First-principles data

When MnAs (manganese arsenide) in Fm-3m is calculated with r²SCAN, the crystal density is 6.04 g/cm³, the atomisation energy per atom is 3.45 eV atom⁻¹ and the N(E_F) is 0.298 per eV per atom. Experimentally, MnAs (hexagonal, P63/mmc) has a density of 6.2 g/cm³ (X-ray diffraction).
We ran r2SCAN+rVV10 on Na7CuSi8O8N8 in P1 and found that its crystal density is 3.15 g/cm³, its energy above the convex hull of competing phases is 52 meV atom⁻¹ and its atomisation energy per atom is 5.35 eV atom⁻¹.
When Ta4Nb4NiBeSi2 in P4/nbm is calculated with r²SCAN, the crystal density is 10.74 g/cm³, the energy above the convex hull of competing phases is 17 meV atom⁻¹, the atomisation energy per atom is 6.75 eV atom⁻¹ and the N(E_F) is 0.59 per eV per atom.
We ran r2SCAN+rVV10 on Na2SeO4 in Fddd and found that its crystal density is 3.36 g/cm³, its energy above the convex hull of competing phases is 7 meV atom⁻¹ and its atomisation energy per atom is 3.84 eV atom⁻¹. As measured, Na2SeO4 (orthorhombic, Fddd) has a density of 3.213 g/cm³.
When Ba2CaMoO6 in I4/m is calculated with r2SCAN+rVV10, the crystal density is 5.76 g/cm³, the energy above the convex hull of competing phases is -52 meV atom⁻¹ and the atomisation energy per atom is 5.98 eV atom⁻¹.
When antifluorite beryllium carbide is calculated with r²SCAN, the crystal density is 2.46 g/cm³ and the atomisation energy per atom is 5.35 eV atom⁻¹. In experiments on it, the density is 2.44 g/cm³ (ceramic, true specific gravity) and the cohesive energy is 5.12 eV per atom (cubic, atomization energy from thermochemical data at 298 K).
We ran r²SCAN on Be3Ga2Si6O18 in C222 and found that its crystal density is 2.77 g/cm³, its energy above the convex hull of competing phases is 96 meV atom⁻¹ and its atomisation energy per atom is 6.08 eV atom⁻¹.
When NiRu3Os6Cu6Zn2H2 in P3m1 is calculated with r²SCAN, the crystal density is 13.98 g/cm³, the energy above the convex hull of competing phases is 67 meV atom⁻¹, the atomisation energy per atom is 5.14 eV atom⁻¹ and the N(E_F) is 0.44 per eV per atom.
When Ca4SnSe2S3 in Cmcm is calculated with r²SCAN, the crystal density is 3.59 g/cm³, the energy above the convex hull of competing phases is 39 meV atom⁻¹ and the atomisation energy per atom is 4.54 eV atom⁻¹.
When ordered Ga0.25Al0.75As in P-43m is calculated with r2SCAN+rVV10, the crystal density is 4.12 g/cm³, the energy above the convex hull of competing phases is 3 meV atom⁻¹ and the atomisation energy per atom is 3.88 eV atom⁻¹.
We ran r²SCAN on NaTlAg3Bi3Cr16O56 in I4 and found that its crystal density is 4.15 g/cm³ and its atomisation energy per atom is 4.53 eV atom⁻¹.
We ran r2SCAN+rVV10 on K3Ba2La3Pt4Zn4C12 in P3m1 and found that its crystal density is 5.77 g/cm³, its energy above the convex hull of competing phases is 40 meV atom⁻¹, its atomisation energy per atom is 5.54 eV atom⁻¹ and its N(E_F) is 0.39 per eV per atom.
When the Ti-Ni-Zn compound TiNiZn2 in Fm-3m is calculated with r²SCAN, the crystal density is 7.51 g/cm³, the energy above the convex hull of competing phases is 95 meV atom⁻¹, the atomisation energy per atom is 3.31 eV atom⁻¹ and the N(E_F) is 0.49 per eV per atom.
When rhombohedral lanthanum cobalt oxide is calculated with r2SCAN+U, the crystal density is 7.32 g/cm³ and the energy above the convex hull of competing phases is -27 meV atom⁻¹. As measured, LaCoO3 (R-3c) has a density of 7280 kg/m³ (298 K, from lattice constants).
We ran r2SCAN+rVV10 on Bi2Cd3OF10 in C2 and found that its crystal density is 7.49 g/cm³, its energy above the convex hull of competing phases is 38 meV atom⁻¹ and its atomisation energy per atom is 3.74 eV atom⁻¹.
When α-MoO3 in Pnma is calculated with r²SCAN, the crystal density is 4.60 g/cm³, the energy above the convex hull of competing phases is 28 meV atom⁻¹ and the atomisation energy per atom is 5.58 eV atom⁻¹. As measured, it has a density of 4.692 g/cm³ (orthorhombic) and a cohesive energy of 2136 kJ/mol (orthorhombic, atomization energy at 0 K).
We ran r2SCAN+rVV10 on LiGdAg8Cd2Sn4Se8S8 in C2 and found that its crystal density is 5.26 g/cm³, its energy above the convex hull of competing phases is 68 meV atom⁻¹ and its atomisation energy per atom is 3.45 eV atom⁻¹.
We ran r²SCAN on W3CrNi4B4 (tungsten chromium nickel boride) in Pmn21 and found that its crystal density is 12.17 g/cm³, its energy above the convex hull of competing phases is 32 meV atom⁻¹, its atomisation energy per atom is 6.23 eV atom⁻¹ and its N(E_F) is 0.56 per eV per atom.
We ran r2SCAN+rVV10 on In2TeS4 in I4/m and found that its crystal density is 4.51 g/cm³, its energy above the convex hull of competing phases is 48 meV atom⁻¹ and its atomisation energy per atom is 3.38 eV atom⁻¹.
We ran r²SCAN on the Mn-Co-Sn compound MnCoSn4 in I422 and found that its crystal density is 8.36 g/cm³, its energy above the convex hull of competing phases is 127 meV atom⁻¹, its atomisation energy per atom is 3.41 eV atom⁻¹ and its N(E_F) is 0.27 per eV per atom.
We ran r2SCAN+U on Ba2Sr2Ni8V8O31F in P1 and found that its crystal density is 4.86 g/cm³ and its energy above the convex hull of competing phases is 29 meV atom⁻¹.
We ran r2SCAN+rVV10 on NbPdTe5 (niobium palladium telluride) in Pnma and found that its crystal density is 7.20 g/cm³, its energy above the convex hull of competing phases is -8 meV atom⁻¹, its atomisation energy per atom is 3.80 eV atom⁻¹ and its N(E_F) is 0.28 per eV per atom.
When RaMgGe in P4/nmm is calculated with r²SCAN, the crystal density is 5.86 g/cm³, the energy above the convex hull of competing phases is -106 meV atom⁻¹, the atomisation energy per atom is 2.89 eV atom⁻¹ and the N(E_F) is 0.08 per eV per atom.
When AlGeTe in P-3m1 is calculated with r2SCAN+rVV10, the crystal density is 4.48 g/cm³, the energy above the convex hull of competing phases is -35 meV atom⁻¹ and the atomisation energy per atom is 3.77 eV atom⁻¹.